Calculated properties

Compound, Symmetry, Theory, Result
HfTiO4, "P-1, triclinic", r²SCAN, mean Bader basin volume (Hf) 9.9 Å³; mean Bader basin volume (Ti) 7.0 Å³; mean Bader basin volume (O) 12.1 Å³
Cs2Rb2PtO4, "C2/m, monoclinic", r²SCAN, calculated band gap 0.29 eV